We ran DFT-r2SCAN on orthorhombic Sc4GeTe3 in Cmmm and found that its plasma energy is 3.2 eV, its root mean square Fermi speed is 0.44 ×10⁶ m/s, its coupling weighted logarithmic mean phonon energy is 17 meV, its coupling weighted root mean square phonon energy is 20 meV, its lambda times mean square phonon energy is 110 meV² and its phonon energy below which half of lambda lies is 20 meV. We ran DFT-r2SCAN on hexagonal Y3Ir2AuIn3 intermetallic in P-62m and found that its plasma energy (a) is 3.2 eV and its plasma energy (c) is 5.3 eV. We ran DFT-r2SCAN on trigonal Pt2Al3 intermetallic in P-3m1 and found that its plasma energy (a) is 6.1 eV and its plasma energy (c) is 4.3 eV. When MoB-type WB is calculated with PBEsol + SOC, the plasma energy is 5.6 eV, the root mean square Fermi speed is 0.64 ×10⁶ m/s, the coupling weighted logarithmic mean phonon energy is 24 meV, the coupling weighted root mean square phonon energy is 37 meV, the lambda times mean square phonon energy is 620 meV² and the phonon energy below which half of lambda lies is 20 meV. When cubic PtGa intermetallic in P213 is calculated with DFT-r2SCAN, the plasma energy is 3.3 eV, the root mean square Fermi speed is 0.55 ×10⁶ m/s, the states of both spins at Fermi level is 0.20 per eV per atom, the electron phonon coupling lambda is 0.25, the transport electron phonon coupling is 0.26 and the phonon energy below which half of the transport coupling lies is 10 meV. When NdCoAl4 in Pmma is calculated with DFT-r2SCAN, the plasma energy (a) is 2.0 eV, the plasma energy (b) is 1.8 eV and the plasma energy (c) is 2.1 eV. We ran PBEsol + SOC on D022 TaPd3 and found that its plasma energy is 4.4 eV, its root mean square Fermi speed is 0.57 ×10⁶ m/s, its states of both spins at Fermi level is 0.34 per eV per atom, its electron phonon coupling lambda is 0.17, its transport electron phonon coupling is 0.18 and its phonon energy below which half of the transport coupling lies is 16 meV. When cubic TiW3 intermetallic in Fm-3m is calculated with DFT-r2SCAN, the plasma energy is 7.4 eV, the root mean square Fermi speed is 0.65 ×10⁶ m/s, the states of both spins at Fermi level is 0.78 per eV per atom, the electron phonon coupling lambda is 0.37, the transport electron phonon coupling is 0.38 and the phonon energy below which half of the transport coupling lies is 20 meV. When cubic CuSe2 is calculated with DFT-r2SCAN, the plasma energy is 3.8 eV, the root mean square Fermi speed is 0.43 ×10⁶ m/s, the coupling weighted logarithmic mean phonon energy is 11 meV, the coupling weighted root mean square phonon energy is 14 meV, the lambda times mean square phonon energy is 120 meV² and the phonon energy below which half of lambda lies is 11 meV. Experimentally, CuSe2 (phase not stated) has a plasma energy of 5.4 eV (approximate, free-carrier part with interband transitions removed, reflectivity Drude-oscillator fit). We ran DFT-r2SCAN on hexagonal Y3Rh2AgIn3 intermetallic in P-62m and found that its plasma energy (a) is 3.5 eV and its plasma energy (c) is 5.3 eV. When C54-TiSi2 is calculated with DFT-r2SCAN, the plasma energy is 5.3 eV, the root mean square Fermi speed is 0.65 ×10⁶ m/s, the coupling weighted logarithmic mean phonon energy is 31 meV, the coupling weighted root mean square phonon energy is 34 meV, the lambda times mean square phonon energy is 350 meV² and the phonon energy below which half of lambda lies is 32 meV. In the lab, it shows a plasma energy of 4.2 eV (optical). We ran DFT-r2SCAN on orthorhombic SrMg6Zn6 intermetallic in Immm and found that its plasma energy (a) is 6.1 eV, its plasma energy (b) is 4.9 eV and its plasma energy (c) is 4.9 eV. When orthorhombic cobalt gallium germanide (Co3Ga2Ge) in Cmmm is calculated with DFT-PBEsol, the plasma energy (carriers by spin, majority) is 4.1 eV, the states at Fermi level (carriers by spin, majority) is 0.30 per eV per atom, the electron phonon coupling lambda (carriers by spin, majority) is 0.48, the transport electron phonon coupling (carriers by spin, majority) is 0.52, the plasma energy (carriers by spin, minority) is 2.6 eV and the states at Fermi level (carriers by spin, minority) is 0.11 per eV per atom. When trigonal TiNb3V8 intermetallic in P3m1 is calculated with DFT-r2SCAN, the plasma energy is 2.4 eV, the root mean square Fermi speed is 0.17 ×10⁶ m/s, the coupling weighted logarithmic mean phonon energy is 19 meV, the coupling weighted root mean square phonon energy is 23 meV, the lambda times mean square phonon energy is 340 meV² and the phonon energy below which half of lambda lies is 22 meV. When cubic AuIn2 intermetallic in Fm-3m is calculated with DFT-r2SCAN, the plasma energy is 7.5 eV, the root mean square Fermi speed is 1.25 ×10⁶ m/s, the states of both spins at Fermi level is 0.33 per eV per atom, the electron phonon coupling lambda is 0.41, the transport electron phonon coupling is 0.38 and the phonon energy below which half of the transport coupling lies is 9.1 meV. When tetragonal yttrium magnesium germanide (Y2MgGe2) in P4/mbm is calculated with DFT-r2SCAN, the plasma energy is 2.7 eV, the root mean square Fermi speed is 0.51 ×10⁶ m/s, the states of both spins at Fermi level is 0.24 per eV per atom, the electron phonon coupling lambda is 0.19, the transport electron phonon coupling is 0.21 and the phonon energy below which half of the transport coupling lies is 19 meV. When hexagonal samarium platinum arsenide (SmPtAs) in P63/mmc is calculated with DFT-r2SCAN, the plasma energy is 2.6 eV, the root mean square Fermi speed is 0.45 ×10⁶ m/s, the coupling weighted logarithmic mean phonon energy is 10 meV, the coupling weighted root mean square phonon energy is 13 meV, the lambda times mean square phonon energy is 46 meV² and the phonon energy below which half of lambda lies is 11 meV. We ran DFT-r2SCAN on B2 TiFe and found that its plasma energy is 3.7 eV, its root mean square Fermi speed is 0.60 ×10⁶ m/s, its states of both spins at Fermi level is 0.19 per eV per atom, its electron phonon coupling lambda is 0.10, its transport electron phonon coupling is 0.10 and its phonon energy below which half of the transport coupling lies is 30 meV. When orthorhombic scandium telluride (ScTe2) in Immm is calculated with DFT-r2SCAN, the plasma energy (a) is 2.4 eV, the plasma energy (b) is 6.4 eV and the plasma energy (c) is 0.96 eV. We ran DFT-r2SCAN on NdPdGa in Pnma and found that its plasma energy is 3.3 eV, its root mean square Fermi speed is 0.38 ×10⁶ m/s, its coupling weighted logarithmic mean phonon energy is 8.7 meV, its coupling weighted root mean square phonon energy is 11 meV, its lambda times mean square phonon energy is 80 meV² and its phonon energy below which half of lambda lies is 9.2 meV. When tetragonal strontium cobalt silicide (SrCoSi) in P4/nmm is calculated with DFT-r2SCAN, the plasma energy (a) is 3.2 eV and the plasma energy (c) is 3.5 eV. We ran DFT-r2SCAN on Ca2NiPdZn in Imm2 and found that its plasma energy is 4.9 eV, its root mean square Fermi speed is 0.63 ×10⁶ m/s, its coupling weighted logarithmic mean phonon energy is 13 meV, its coupling weighted root mean square phonon energy is 16 meV, its lambda times mean square phonon energy is 58 meV² and its phonon energy below which half of lambda lies is 14 meV. We ran DFT-r2SCAN on tetragonal yttrium nickel phosphide (YNi2P2) in I4/mmm and found that its plasma energy (a) is 4.0 eV and its plasma energy (c) is 4.6 eV. We ran DFT-r2SCAN on orthorhombic strontium silicide (SrSi6) in Cmcm and found that its plasma energy is 4.7 eV, its root mean square Fermi speed is 0.79 ×10⁶ m/s, its states of both spins at Fermi level is 0.26 per eV per atom, its electron phonon coupling lambda is 0.47, its transport electron phonon coupling is 0.47 and its phonon energy below which half of the transport coupling lies is 17 meV.